rev-vdW-DF2 predicts that TaI* → Ta* + I* on Al3Ta(110), Al termination, C precoverage 9.3 nm⁻² (supercell area of 1.4 nm²) (remark: the layer has a lower arrangement that the search missed; the surface itself rearranges; counts from the reactant's rearranged layer; the search may have missed a lower arrangement of the layer; may include a further rebuilding of the surface) has a Ta-I distance in the transition state (breaking bond) of 3.50 Å, a magnitude of the transition state's imaginary frequency (rigid slab) of 36 cm-1, a net Bader charge on the adsorbate in the transition state of 0.34 e and a zero-point correction to the forward barrier of -0.01 eV.